Simulation summary

| Compound | System | Functional | Remark | EIS relative to neutral DB + H₂(g) [eV] | Relative energy of the transition state (zero: separated neutral dangling bond and H₂ gas molecule) [eV] | Final-state energy relative to the isolated neutral dangling bond and gas-phase H₂ [eV] | ΔE_rxn (separated reactants → separated products) [eV] |
|---|---|---|---|---|---|---|---|
| SiO2 on Si(110) | Si dangling bond (backed by three Si, a centre of the Pb family) near the interface, 0.9 Å into the Si from interface 1, total charge 0, reaction: Si• + H2 → Si-H + H | LC-ωPBE | one path at one site in one model; the released atom ends up bonded, not free; the same calculation in HSE06 missed its lab check | 0.32 | 1.20 | 0.37 | 0.96 |